DFT results

crystal  symmetry  functional  result
orthorhombic Ge2 Zr1  Fddd  r²SCAN  mean net atomic charge of Zr from Bader analysis 1.40 e; mean net atomic charge of Ge from Bader analysis -0.70 e
Sr2YbMoO6  P21/c  r2SCAN+U  mean net atomic charge of Sr from Bader analysis 1.62 e; mean net atomic charge of Yb from Bader analysis 2.05 e; mean net atomic charge of Mo from Bader analysis 2.69 e; mean net atomic charge of O from Bader analysis -1.33 e
tetragonal In3 Rh4 Y1  P4/mmm  r²SCAN  mean net atomic charge of Y from Bader analysis 1.65 e; mean net atomic charge of Rh from Bader analysis -0.82 e; mean net atomic charge of In from Bader analysis 0.55 e
tetragonal Ba1 In1 Sc1  P4/nmm  r²SCAN  mean net atomic charge of Ba from Bader analysis 1.12 e; mean net atomic charge of Sc from Bader analysis 1.35 e; mean net atomic charge of In from Bader analysis -2.46 e
hexagonal Fe1 I3 O9  P6_3  r²SCAN  mean net atomic charge of Fe from Bader analysis 1.94 e; mean net atomic charge of I from Bader analysis 2.71 e; mean net atomic charge of O from Bader analysis -1.12 e
orthorhombic Ru5 Ta3  Cmmm  r²SCAN  mean net atomic charge of Ta from Bader analysis 1.36 e; mean net atomic charge of Ru from Bader analysis -0.82 e
monoclinic Ir2 Nd5  C2/c  r²SCAN  mean net atomic charge of Nd from Bader analysis 0.99 e; mean net atomic charge of Ir from Bader analysis -2.48 e
tetragonal Cu1 Na1 Te1  P4/nmm  r²SCAN  mean net atomic charge of Na from Bader analysis 0.84 e; mean net atomic charge of Cu from Bader analysis 0.17 e; mean net atomic charge of Te from Bader analysis -1.01 e
Mg2Ni3In2  R3m  r²SCAN  mean net atomic charge of Mg from Bader analysis 1.57 e; mean net atomic charge of Ni from Bader analysis -0.95 e; mean net atomic charge of In from Bader analysis -0.15 e
Mn5O9F  P1  r2SCAN+U+rVV10  mean net atomic charge of Mn from Bader analysis 1.97 e; mean net atomic charge of O from Bader analysis -1.01 e; mean net atomic charge of F from Bader analysis -0.71 e
tetragonal Ga1 Zn8  I4/mmm  r²SCAN  mean net atomic charge of Zn from Bader analysis 0.02 e; mean net atomic charge of Ga from Bader analysis -0.13 e
Cu3Pd3S8  R-3m  r²SCAN  mean net atomic charge of Cu from Bader analysis 0.67 e; mean net atomic charge of Pd from Bader analysis 0.60 e; mean net atomic charge of S from Bader analysis -0.48 e